DFT results

| formula | system | theory | remark | result |
|---|---|---|---|---|
| surface reaction Si<sub>2</sub>Cl<sub>6</sub>(ads) → 2 SiCl<sub>3</sub>(ads) on Si-terminated C54-TiSi<sub>2</sub>(111) with 3.7 CH<sub>3</sub>CH(CH<sub>3</sub>)O per nm² coadsorbed | 1.36 nm² cell | r2SCAN+rVV10//rev-vdW-DF2 | the same calculation in rev-vdW-DF2 missed its lab check on clean surfaces' barriers; the surface itself rearranges; the barrier may be too high, as the path starts above the reactants' lowest state; the layer rearranges into a higher form than its reference, and a lower one may exist; only an estimate, as no saddle converged | E<sub>TS</sub> − E<sub>IS</sub>, with the adsorbed reactant as initial state 2.05 eV |
| nitrogen-vacancy–fluorine complex near the interface of Al<sub>2</sub>SiO<sub>5</sub>-capped GaN(0001) | 0.8 Å into the GaN from interface 2, the N face, (000-1), of GaN against Al2SiO5 | DFT-HSE06 | one site in one model; includes a wider rearrangement of the stack; its depth differs with its charge; not checked against measurements | energy gained by moving F from an interstitial site 5.1 Å into GaN to the bound site, E<sub>F</sub> at the conduction-band edge of GaN 3.31 eV |